DFT results

crystal, space group, method, hole mass (harmonic mean over directions) [m_e]
Ga5AlN6, P31m, LDA, 0.530